Task: estimate the HSE result for a CaAl2Si2-type As2BaMg2(0001) slab (top layer half a layer of Ba, then As, from the bulk band edges) (remark: The ionisation energy lies outside the usual range, so it may be wrong).
Answer: ionisation energy 1.71 eV

Task: estimate the r2SCAN+rVV10 result for a triclinic C10H8CoN6O4S2(011) slab [P-1] (top layer half a layer of S, then half a layer of CN, half a layer of Co, half a layer of CN, half a layer of S and HO).
Answer: γ_surf 0.27 J/m^2

Task: estimate the r2SCAN with HSE06 band edges result for a N vacancy in orthorhombic zirconium nitride Zr3N4 [Pnma] (4c position, (x, y, z) = (0.01, 0.25, 0.77), μi fixed by equilibrium with the crystal's decomposition products) (remark: further charges may be stable).
Answer: defect formation enthalpy with the Fermi energy at midgap 0.79 eV

Q: What does r²SCAN give for a cubic Sc-Fe-Al compound ScFe4Al(100) slab [F-43m] (top layer half a layer of Fe, then Al)?
A: The E_vac − EF is 4.06 eV.

Task: estimate the HSE result for Tl on the Pb site in marrite (AgAsPbS3) (remark: further charges may be stable).
Answer: transition level ε(+/-) measured from the VBM 0.35 eV and transition level ε(+/-) measured down from the CBM 1.74 eV

Task: estimate the r2SCAN+rVV10 result for monoclinic indium chromium sulfide InCrS3 [P21/m].
Answer: layer exfoliation energy 20.4 meV Å⁻², E_exf 48 meV per atom, monolayer E_vac − E_VBM 6.70 eV and 1L electron affinity 5.18 eV

Task: estimate the r²SCAN result for a Heusler InNi2Ti(110) slab (top layer InNi2Ti, then InNi2Ti).
Answer: average surface stress (fxx + fyy)/2 (positive in tension) 2.8 N/m

Task: estimate the r2SCAN+rVV10 with HSE06 band edges result for Tb on the Rb site in monoclinic rubidium titanium bromide RbTi2Br9 [P2/c] (at the chemical potentials of the host's decomposition phases) (remark: further charges may be stable).
Answer: defect formation enthalpy with the Fermi energy at midgap 1.01 eV